DFT results

Compound & Theory & Zr-I distance (new bond in the first product) [Å] & Zr-I Mayer bond order (new bond in the first product) & Hirshfeld charge on the Zr in the first product [e] & Si-Cl distance (new bond in the second product) [Å] & Si-Cl Mayer bond order (new bond in the second product) & Hirshfeld charge on the Si in the second product [e] \\
\hline
ligand-exchange pathway from ZrCl4 + SiH2I2 to ZrCl3I + SiH2ClI in the gas phase & ωB97X-D3(BJ) & 2.65 & 1.19 & 0.56 & 2.04 & 1.18 & 0.30 \\